crystal & system & method & result \\
\hline
gas-phase ligand exchange between SiH(OCH3)3 and SiH4 to form SiH2(OCH3)2 and SiH3OCH3 & - & ωB97X-D3(BJ) & interatomic distance R(Si-H) of the newly created bond in the first product 1.48 angstrom; MBO of the newly formed Si–H bond in product 1 0.95; Hirshfeld atomic charge of silicon in product 1 0.44 e; interatomic distance R(Si-O) of the newly created bond in the second product 1.65 angstrom; MBO(Si–O) for the new bond in the second product 1.13; Hirshfeld charge of the silicon atom in the second product 0.38 e \\
the second transition state in the aqueous oxidation of the Si-H bond of Si(SiH3)2(OH)-H (a cluster model of silicon) by H2O2 with NH3 & 3 further explicit waters, etchant at 1 mol/L, its parts already together, multistep oxidation; at this point: H-O forms, Si-H breaks and O-O breaks & B3LYP-D4/C-PCM & d(Si–H) for the bond to the leaving group 1.574 angstrom; abs(ν_imag) 577 cm^-1 \\